First-principles data

| Formula | Space group | System | Method | Remark | Result | expt. |
|---|---|---|---|---|---|---|
| Ca<sub>2</sub>Al<sub>2</sub>Se<sub>5</sub> | Ima2, No. 46 | - | r²SCAN | doubtful | hole effective mass (harmonic mean over directions) 0.554 m_0 | - |
| NiAs-type TiAs | - | under 8 GPa | GGA-PBEsol | - | in-plane ρ<sub>0</sub> × λ (⊥ c) 16.14 10⁻¹⁶ Ω m²; ρλ product along [001] 8.576 10⁻¹⁶ Ω m² | - |
| Ti<sub>3</sub>Al | I4/mmm, No. 139 | - | HSE | - | calculated energy gap 0.00 eV | Ti3Al (P63/mmc): band gap = 0 eV (metallic, no gap) |
| Ta2NbW5 | P-4m2 | - | GGA-PBEsol | without LO-TO splitting | highest optical phonon frequency at Γ 249 cm-1 | - |
| LiYOS | P4/nmm | - | r2SCAN+rVV10 | - | cell volume per atom 15.5 Å3/atom | - |
| AgAlSe<sub>2</sub> | P3m1, No. 156 | - | r²SCAN | - | lowest Γ-point phonon frequency excluding acoustic modes (imaginary reported as negative) 42.05 cm-1 | - |
| TiTaAlN | P-6m2, No. 187 | - | MS2 | - | E<sub>form</sub> -0.98 eV/atom | - |
| BC8 Si | - | [001] axis strained uniaxially by -1.5% | SG4 | doubtful: differences from other cells or methods may come from unequal k-meshes, smearings or other settings; without LO-TO splitting | highest optical phonon frequency at Γ 484 cm-1 | unstrained Si (diamond, Fd-3m): highest zone-centre phonon = 520.2 cm⁻¹ (single crystal, 298 K, Raman scattering) |
| AgAu<sub>3</sub>TeSe | Cm, No. 8 | - | rVV10 | - | incompressibility 29 GPa | - |
| Mg<sub>3</sub>ZnSeTe<sub>3</sub> | Cm, No. 8 | - | GGA-PBEsol | - | calculated E<sub>g</sub> (direct) 1.551 eV | - |
| ScNi<sub>2</sub>Al | P4/mmm, No. 123 | - | PET-OMat-S (machine-learned potential) | - | incompressibility 125 GPa | - |
| ordered V<sub>5</sub>In<sub>0.5</sub>Ga<sub>0.5</sub> | C2/m, No. 12 | (100)-plane biaxial strain: -1% | r²SCAN | - | d<sub>max</sub> from Ga to its first coordination shell 3.066 Å; strain component in the direction normal to (100) 0.901 % | - |